crystal & symmetry & case & theory & remark & result \\
\hline
LiCaSn (11$\bar{2}$0) & #187 & slab thickness = 4.9 Å & WC & doubtful & vacuum work function 2.50 eV \\
Pb$_{3}$SeTe$_{2}$ & #129 & - & r2SCAN & - & volume per atom 33.2 Å³ per atom \\
Mg$_{14}$MnGa & #187 & neutral Mn-on-Mg antisite (Mn$_\text{Mg}$) (next to 2 Ga and 10 Mg), 48-atom supercell & LDA & - & average DOS within approximately ±0.4 eV of the Fermi level 0.514 states/eV per atom; spin polarisation near the Fermi level -30.05 %; net spin magnetization integrated over the cell 14.19 μ_B; maximum local spin moment 3.511 μ_B \\
Sc$_{5}$AsSe$_{4}$ (100) & #71 & slab thickness = 3.8 Å & r2SCAN & - & average DOS within approximately ±0.2 eV of the Fermi level 0.880 states/eV per atom \\
magnesium oxide (MgO) & - & Re replacing Mg (Re$_\text{Mg}$), sublattice concentration 1/27 & r2SCAN+D3(BJ)-ATM & - & substitution energy 8.11 eV \\
MgSb$_{2}$F$_{8}$ & #12 & 2D slab, 1L & SCAN+rVV10 & - & electron affinity (EA) 1.34 eV \\
Mg$_{4}$Rh$_{2}$Ag$_{3}$ & #164 & neutral Ag-on-Rh antisite (Ag$_\text{Rh}$), vs. pure elements, 36 atoms/cell & TM & doubtful: it includes the strain energy of another functional's geometry & energy of formation 0.49 eV \\
MgScTiS4 & Imma & neutral Sc-on-Mg antisite, 28-atom cell & PBEsol & - & average DOS within approximately ±0.4 eV of the Fermi level 0.456 states/eV per atom; spin polarisation near the Fermi level 29.49 %; net spin magnetization integrated over the cell 3.786 μ_B; maximum local spin moment 0.660 μ_B \\